First-principles data

Within B3LYP-D4/C-PCM with no outer waters, aqueous-phase [VO(NH3)(OH)(H2O)3]+ (distorted octahedral, S = 1/2) is found to have a highest harmonic frequency of 3833 cm-1.
Within B3LYP-D4/C-PCM with no outer waters, [Ce(H3SiO4)2(H2O)6]2+ in water (dodecahedral, singlet, ligand bound by 2 O, protonated at O ×6; ligand, in any protonation state: silicate) is found to have a highest harmonic frequency of 3831 cm-1.
[Zr(C4H4O5)(OH)2(H2O)2] in water (distorted pentagonal bipyramidal, singlet, ligand bound by 1 alcohol OH and 2 carboxyl O, protonated at coordinated alcohol O; ligand, in any protonation state: L-malate) was studied in B3LYP-D4/C-PCM with no outer waters, where its highest harmonic frequency equals 3827 cm-1.
aqueous [Fe(C6H19N4)(OH)(H2O)2]³⁺ (distorted octahedral, sextet, ligand bound by 3 amine N, protonated at amine N; ligand, in any protonation state: triethylenetetramine) was studied in B3LYP-D4/C-PCM with no outer waters, where its highest harmonic frequency equals 3811 cm-1.
Within B3LYP-D4/C-PCM with no outer waters, [Hf(C3H2O4)2(OH)(H2O)2]- in aqueous media (pentagonal bipyramidal, singlet, ligand bound by 4 carboxyl O; ligand, in any protonation state: malonate) is found to have a highest harmonic frequency of 3870 cm-1.
[Ga(C7H6N2)(OH)(H2O)4]2+ in water (octahedral, singlet, ligand bound by 1 ring N, protonated at ring N; ligand, in any protonation state: benzimidazole) was studied in B3LYP-D4/C-PCM with no outer waters, where its highest harmonic frequency equals 3819 cm-1.
Within B3LYP-D4/C-PCM with no outer waters, aqueous [In(C5H8NO2)(H2O)4]²⁺ (octahedral, singlet, ligand bound by 1 amine N and 1 carboxyl O; ligand, in any protonation state: L-prolinate) is found to have a highest harmonic frequency of 3800 cm-1.
Within B3LYP-D4/C-PCM with no outer waters, [Ca(C2H3O2)(OH)(H2O)4] in water (distorted capped octahedral, singlet, ligand bound by 2 carboxyl O; ligand, in any protonation state: acetate) is found to have a highest harmonic frequency of 3855 cm-1.